First-principles data

Cs3Cl2Br [P-3m1], (10-10) surface, 12.8 Å film; HSE06; electron affinity (EA) 1.49 eV
GaTa₂C MAX phase, bismuth dopant on a tantalum site (BiTa), site fraction 1/16; r²SCAN+SOC; density of states N(E) averaged over approximately EF ± 0.4 eV 0.344 states/eV per atom
monoclinic CdGePAs [C2], antimony dopant on a germanium site (SbGe), site fraction 1/10; MS-B86bl (remark: doubtful: it includes the strain energy of another functional's geometry); substitutional energy 1.13 eV
tetragonal Rh₂CaGe₂ [P4/nmm], (100)-oriented surface, 8.4 Å thick film; PBEsol; vacuum work function 4.06 eV
hexagonal BaSi₄O₉ [P6̄c2], beryllium dopant on a silicon site (BeSi) (4-fold site), site fraction 1/8; PBEsol; net magnetic moment of the simulation cell (spin only) 1.97 μB; max. atomic spin moment ms 0.435 μB
tetragonal NiRh₄ [I4/m], (110)-oriented surface, 12.5 Å thick film; HSE06 (remark: doubtful: it includes the strain energy of another functional's geometry); surface energy σ 2.65 J m-2
tetragonal PdNb₂Zr₂ [I4/mmm], neutral zirconium-on-palladium antisite (ZrPd), simulation box of 25 atoms; optB88-vdW; density of states N(E) averaged over approximately EF ± 0.4 eV 1.081 states/eV per atom
BaAg5Zn2 [Immm], (010) surface, 11.4 Å film; HSE06; vacuum work function 3.48 eV
MgPt4Ni2Pd2 [Imm2]; PBEsol; formation energy referenced to the I4/mmm phases of MgPt₄Pd₄ and MgPt₄Ni₄ 18.46 meV per atom; Poisson's ratio (Hill) 0.324; longitudinal sound velocity vl (polycrystalline) 4.626 km s⁻¹; polycrystalline transverse sound velocity 2.359 km s⁻¹; θD^el 326.7 K
monoclinic Si₁₁C₃ [Cm], antimony dopant on a silicon site (SbSi) (site 7 of 11), site fraction 1/33; PBEsol; density of states N(E) averaged over approximately EF ± 0.4 eV 0.219 states/eV per atom
triclinic Ga₂In₅P₆As [P1]; r²SCAN; a-axis length 4.102 angstrom; b 7.089 angstrom; c lattice constant 12.36 angstrom
NbWSSe3 [Pmn21]; r²SCAN+D3(BJ); a-axis length 3.356 angstrom; b 5.804 angstrom; c lattice constant 12.74 angstrom
orthorhombic ordered Cd₀.₅Zn₀.₅Se [Pmn2₁], (100)-oriented surface, 8.2 Å thick film; HSE06; ionization energy 6.45 eV
monoclinic ordered InAs₀.₄Sb₀.₆ [C2/m]; r²SCAN; density of states N(E) averaged over approximately EF ± 0.2 eV 0.508 states/eV per atom
Zr4ZnSb [P4/mcc]; PET-MAD-S 1.6 (machine-learned potential); G_Hill 49.97 GPa; Hill-averaged Young's modulus 128.3 GPa; elastic stiffness c11 144.2 GPa; elastic stiffness c12 70.82 GPa; elastic stiffness c13 73.86 GPa; elastic stiffness c33 166.1 GPa
PdNi6 [I4/mmm], Au substituting for Ni (site 2 of 3), 1 in 30; PBEsol; a-axis length 2.541 angstrom; c lattice constant 24.41 angstrom; average bond length at the dopant site (12 nearest neighbors) 2.559 angstrom; per-atom volume change ΔV/V0 1.773 %
monoclinic SnSr₅Se₆ [C2/m], (010)-oriented surface, 13.1 Å thick film; SevenNet-0 (machine-learned potential); surface energy σ 0.53 J m-2
rhombohedral Co₃Y₂Ge [R3̄m], scandium dopant on an yttrium site (ScY), site fraction 1/8; rev-vdW-DF2; density of states N(E) averaged over approximately EF ± 0.4 eV 1.093 states/eV per atom
cubic Zn₇Ru₉Sb₈ [Fm3̄m]; PBEsol; enthalpy of formation -0.18 eV per atom
rhombohedral SrGeF₆ [R3̄m], (112̄0)-oriented surface, 3.6 Å thick film; HSE06; electron affinity (EA) 2.34 eV
rhombohedral Sn₂In₃AgS₈ [R3m], bromine dopant on a sulfur site (BrS) (next to 1 Ag, 2 In and 1 Sn), site fraction 1/16; r²SCAN; a-axis length 7.773 angstrom; c lattice constant 19.84 angstrom; average bond length at the dopant site (4 nearest neighbors) 3.007 angstrom; per-atom volume change ΔV/V0 3.060 %
Ga3BN3P [P3m1], (11-20) surface, 4.8 Å film; HISS; theoretical Eg 2.48 eV
tetragonal ordered Si₀.₅Ge₀.₁Sn₀.₄ [I4̄m2], phosphorus dopant on a silicon site (PSi) (site 3 of 3), site fraction 1/15; r²SCAN+D3(BJ)-ATM; substitutional energy 0.29 eV
monoclinic AuFeSb₄ [P2₁/c], (010)-oriented surface, 9.6 Å thick film; PBEsol; vacuum work function 4.42 eV
monoclinic Nb₄Ta₂Si₅ [C2/c], hafnium dopant on a tantalum site (HfTa), site fraction 1/8; HSE06; density of states N(E) averaged over approximately EF ± 0.4 eV 0.387 states/eV per atom
rhombohedral Ga₄BAs₄Sb [R3m]; HSEsol; theoretical energy gap between occupied and unoccupied states 0.000 eV
monoclinic Ga₂Au₄Y₃ [C2/m], (001)-oriented surface, 7.7 Å thick film; HISS+SOC; theoretical Eg 0.00 eV
hexagonal Ti₃Zr₃GeSi₂ [P6̄2m]; PET-MAD-S 1.6 (machine-learned potential); elastic stiffness c44 84.17 GPa; Poisson's ratio (Hill) 0.257; longitudinal sound velocity vl (polycrystalline) 6.046 km s⁻¹; polycrystalline transverse sound velocity 3.459 km s⁻¹; θD^el 436.9 K
monoclinic Na₄Sr₂SeS₃ [Cm]; SevenNet-0 (machine-learned potential); compression modulus 34 GPa
tetragonal ZnCu₂Au [P4/mmm], indium dopant on a zinc site (InZn), site fraction 1/8; r²SCAN; substitutional energy 0.41 eV
ZnLiCl₃, neutral chlorine vacancy (VCl) (2-fold site) in a sheet, simulation box of 40 atoms; LDA; theoretical largest eigenvalue gap in the neighborhood of the Fermi level 1.891 eV; theoretical energy gap between occupied and unoccupied states 0.471 eV
triclinic GaBa₂AsO [P1̄], neutral gallium self-interstitial (Gaᵢ), 30-atom cell, chemical potentials of the pure elements; PBEsol; E_form 1.31 eV